DFT results

DFT-HSE06 predicts that a Mn-for-Al substitution in Al1 N1 (charge +2, spin 1, about C3v symmetry, nucleus: N with 1 Mn at 1.81 Å and 3 Al at 1.97 to 1.98 Å, 1.81 Å from the atom with the most spin) has a net p spin on the atom (in its PAW sphere) of -0.046 electrons.